Simulation summary

## trigonal Cd5InHg2Zn4S12 (space group P3m1), far pair
DFT-HSE06 results
theoretical largest spacing between adjacent energy levels near the Fermi level: 1.169 eV
theoretical ε(lowest unoccupied) − ε(highest occupied): 0.000 eV

## triclinic AgAu3Hg4Se3S (space group P1)
PET-MAD-S 1.6 (machine-learned potential) results
G_VRH: 6.05 GPa
VRH-averaged elastic modulus E: 17.05 GPa
largest normal-mode wavenumber at the simulation cell's Brillouin-zone center: 322.4 cm⁻¹
E_mix (ref. AgAu3Hg4S4 and AgAu3Hg4Se4, both P-1): 3.196 meV/atom
Voigt-Reuss-Hill Poisson ratio ν_VRH: 0.410
vL (polycrystal): 2.063 km/s